Simulation summary

At the r2SCAN level, In solute at the (10-12)[1-210] symmetrical tilt grain boundary in hcp Ru (one solute per 0.69 nm² of boundary area) (remark: this method missed its lab check) shows a segregation energy at the preferred site with respect to the substitutional position in bulk Ru (negative = exothermic) of -0.68 eV.

At the r²SCAN+rVV10 level, Cu at the CSL interface of Ru(0001) with two graphene layers (substituting for Ru 3.3 Å from the interface plane, one solute atom per 0.82 nm², matched at 13:16 surface cells, rotated by 13.9°, graphene strained by -1% and -1%) (remark: not checked against measurements; an idealized interface, with no sites tried inside the graphene) shows a ΔE_seg (bulk Ru substitutional reference, negative = exothermic segregation) of 0.17 eV.